Simulation summary

| crystal | symmetry | functional | remark | highest phonon wavenumber at q = 0 (without LO–TO splitting) [cm^-1] |
|---|---|---|---|---|
| ordered W0.4Mo0.6S2 | Cm, No. 8 | SevenNet-0+D3(BJ) (machine-learned potential) | without LO-TO splitting | 414 |